DFT results

Calculations on orthorhombic Rb2LiBi (space group Cmcm) with HSE06 hybrid DFT (remark: doubtful) yield a hole effective mass mh* harmonically averaged over directions of 2.132 m_e. With vdW-DF, we obtain for tetragonal Sr2Ca4GeO8 (space group I4/mmm) a hole effective mass mh* harmonically averaged over directions of 1.125 m_e. Calculations on rhombohedral HgBeZn2S4 (space group R3m) with DFT (PBEsol) yield a hole effective mass mh* harmonically averaged over directions of 0.453 m_e, a Hill-averaged shear modulus GH of 29.95 GPa, a VRH Young's modulus of 79.26 GPa, a single-crystal elastic constant C11 of 111.6 GPa and a single-crystal elastic constant C12 of 49.29 GPa. With r2SCAN meta-GGA, we obtain for monoclinic ordered Mg0.5Hg0.5Se0.25S0.75 (space group Pm) (remark: doubtful) a hole effective mass mh* harmonically averaged over directions of 0.677 m_e. With WC, we obtain for monoclinic ordered CaLaAgSe0.5S2.5 (space group Cm) a hole effective mass mh* harmonically averaged over directions of 0.444 m_e. With TASK, we obtain for triclinic NaCuHgHfSSe3 (space group P1) a hole effective mass mh* harmonically averaged over directions of 1.715 m_e. Calculations on trigonal lithium hexafluorobismuthate (LiBiF6) (space group P312) with r2SCAN meta-GGA (remark: doubtful) yield a hole effective mass mh* harmonically averaged over directions of 3.712 m_e. With rVV10, we obtain for trigonal MnNi2O6 (space group P-31m) a hole effective mass mh* harmonically averaged over directions of 3.240 m_e, a Hill-averaged shear modulus GH of 43.30 GPa, a VRH Young's modulus of 109.1 GPa, a single-crystal elastic constant C11 of 329.5 GPa, a single-crystal elastic constant C12 of 81.02 GPa and a single-crystal elastic constant C13 of 22.08 GPa. With r2SCAN meta-GGA, we obtain for tetragonal Zn3MoN4 (space group I-42m) (remark: doubtful) a hole effective mass mh* harmonically averaged over directions of 0.818 m_e. With r2SCAN+D3(BJ), we obtain for monoclinic ordered In0.5Al0.5S0.5Se0.5 (space group Pm) a hole effective mass mh* harmonically averaged over directions of 0.448 m_e and a maximum zone-centre phonon frequency ω_max of the modelled cell of 444.1 cm^-1. With r2SCAN+rVV10, we obtain for rhombohedral Ba3Lu4O9 (space group R-3) a hole effective mass mh* harmonically averaged over directions of 1.502 m_e. Calculations on rhombohedral ordered K2S0.5Se0.5 (space group R-3m) with DFT (PBEsol) (remark: doubtful) yield a hole effective mass mh* harmonically averaged over directions of 2.997 m_e. With rVV10, we obtain for monoclinic SnPt3S8 (space group C2/m) a hole effective mass mh* harmonically averaged over directions of 0.689 m_e, a Hill-averaged shear modulus GH of 30.14 GPa, a VRH Young's modulus of 74.80 GPa and a VRH Poisson's ratio of 0.241. Calculations on orthorhombic YLu2TaO7 (space group Cmcm) with GAM yield a hole effective mass mh* harmonically averaged over directions of 1.645 m_e. Calculations on LiCuSi4P6 (space group Cm) with HSE06 hybrid DFT yield a hole effective mass mh* harmonically averaged over directions of 0.549 m_e and a mixing energy relative to CuSi2P3 and LiSi2P3 in the Imm2 structure of 3.482 meV per atom. Calculations on hexagonal ordered RbAgSe0.5Te0.5 (space group P-6m2) with r2SCAN meta-GGA (remark: doubtful: the gap is so narrow that the bands may be inverted) yield a hole effective mass mh* harmonically averaged over directions of 0.175 m_e. Calculations on triclinic BeCu2SnSe3S (space group P1) with DFT (PBEsol) (remark: doubtful: the gap is so narrow that the bands may be inverted) yield a hole effective mass mh* harmonically averaged over directions of 0.307 m_e. With DFT-LDA, we obtain for tetragonal ordered Rb0.5K0.5Au2P (space group I-4) a hole effective mass mh* harmonically averaged over directions of 0.164 m_e. With SOGGA, we obtain for tetragonal ordered InP0.6As0.4 (space group I-4m2) (remark: doubtful: the gap is so narrow that the bands may be inverted) a hole effective mass mh* harmonically averaged over directions of 0.056 m_e. Calculations on YSc2InN4 (space group P4/mmm) with DFT-LDA (remark: doubtful) yield a hole effective mass mh* harmonically averaged over directions of 0.539 m_e. Calculations on tetragonal ordered In0.5Sc0.5BN2 (space group I-42m) with TASK (remark: doubtful) yield a hole effective mass mh* harmonically averaged over directions of 1.700 m_e. With DFT (PBEsol), we obtain for triclinic ordered ScIn0.75Ga0.25O3 (space group P-1) (remark: doubtful) a hole effective mass mh* harmonically averaged over directions of 1.891 m_e. With mBEEF, we obtain for tetragonal ordered K0.5Rb0.5HF2 (space group I422) (remark: doubtful) a hole effective mass mh* harmonically averaged over directions of 5.481 m_e. Calculations on LiCdIrH6 (space group F-43m) with DFT (PBEsol) yield a hole effective mass mh* harmonically averaged over directions of 0.648 m_e, a Hill-averaged shear modulus GH of 29.18 GPa, a VRH Young's modulus of 76.70 GPa, a single-crystal elastic constant C11 of 103.9 GPa and a single-crystal elastic constant C12 of 51.25 GPa.